## Ti3Sn [Pm-3m], Mo substituting for Sn, 1 in 8
r2SCAN+D3(BJ) results
density of states N(E) averaged over approximately EF ± 0.4 eV: 1.231 states/eV per atom